DFT (r2SCAN) gives the (110) surface of IrInBi (F-43m) (4.6 Å film) a computed band gap of 0.00 eV.
DFT (PBE) predicts that CSi3 (P2/m) has a mean nearest-neighbour (NN) distance of carbon for a coordination number of 4 of 1.910 Å.
DFT (PBEsol) gives V$_{\mathrm{Ni}}^{×}$ in orthorhombic NiCu$_{2}$ (Immm, orthorhombic) (Cu-rich limit, 27-atom supercell) an energy of formation of 1.23 eV.
rigid-ion Morse (force field) gives orthorhombic ordered Mg$_{0.6}$Zn$_{0.4}$O (Immm, orthorhombic) a cell volume per atom of 9.3 Å3/atom.